* Ga5P2As2Sb (R3m, rhombohedral): GFN1-xTB (tight binding) (remark: without LO-TO splitting) highest optical phonon frequency at Γ 331 1/cm
* Cr3Mo2WB6 (C2, monoclinic), keeping the Ta3Mo2WB6 lattice: DFT (r2SCAN) (remark: without LO-TO splitting) highest optical phonon frequency at Γ 654 1/cm